Computed values

compound & symmetry & system & method & remark & result \\
\hline
AlN & F-43m & in tension along [100], other stresses relaxed & r²SCAN & not checked against measurements; approximate; only a few wavevectors were tested & critical true stress σ_c (elastic instability occurs first) 59.6 GPa; critical engineering tensile strain ε_c for the first lattice instability 21.0 % \\
ZrSi₂ & Cmcm, No. 63 & C49, cell axes c < a < b, [001] tensile loading with transverse stresses relaxed to zero & r²SCAN & not checked against measurements; approximate; only a few wavevectors were tested & true stress at the onset of the first instability (soft phonon mode) 17.0 GPa; critical engineering tensile strain ε_c for the first lattice instability 8.9 % \\
NbAl₃ & I4/mmm, No. 139 & D0₂₂ structure, equibiaxial tension in (100), normal direction relaxed & r²SCAN & not checked against measurements; approximate; only a few wavevectors were tested & true stress at the onset of the first instability (soft phonon mode) 17.0 GPa; critical biaxial engineering strain ε_c for the first instability 9.6 % \\
BeSe & F-43m & in tension along [100], other stresses relaxed & r²SCAN & not checked against measurements; approximate; only a few wavevectors were tested & true stress at the onset of the first instability (soft phonon mode) 28.8 GPa; critical engineering tensile strain ε_c for the first lattice instability 28.3 % \\
GeTe & R3m, No. 160 & polar rhombohedral phase, uniaxial tensile stress along [21̄1̄0], lateral stresses relaxed & r²SCAN & not checked against measurements; approximate; only a few wavevectors were tested & critical true stress σ_c (elastic instability occurs first) 1.91 GPa; critical engineering tensile strain ε_c for the first lattice instability 2.9 % \\
SiO₂ & P4₁2₁2, No. 92 & α-cristobalite structure, shear system (010)[100], remaining stresses zero & r²SCAN & not checked against measurements; approximate; only a few wavevectors were tested & critical true stress σ_c (elastic instability occurs first) 16.1 GPa; shear strain (engineering) at the first loss of stability 53.3 % \\
CdTe & F4̄3m, No. 216 & under (110)[11̄0] shear, all other stress components relaxed & r²SCAN & not checked against measurements; approximate; only a few wavevectors were tested & true stress at the onset of the first instability (soft phonon mode) 2.76 GPa; shear strain (engineering) at the first loss of stability 45.9 % \\
TiSi₂ & Fddd, No. 70 & C54 phase (b < a < c setting), uniaxial compressive stress along [100], all other stress components relaxed & r²SCAN & not checked against measurements; approximate; only a few wavevectors were tested & true stress at the onset of the first instability (soft phonon mode) 62.3 GPa; compressive strain (L_0 − L)/L_0 at the first loss of stability 11.9 % \\
PtAl₂ & Fm3̄m, No. 225 & CaF2 prototype, tensile axis ∥ [111], constant hydrostatic P = 4 GPa, other σ_ij relaxed, σ = ε = 0 under pressure alone & r²SCAN & not checked against measurements; an upper bound; only a few wavevectors were tested & critical true stress σ_c (elastic instability occurs first) 12.8 GPa; critical engineering tensile strain ε_c for the first lattice instability 12.5 % \\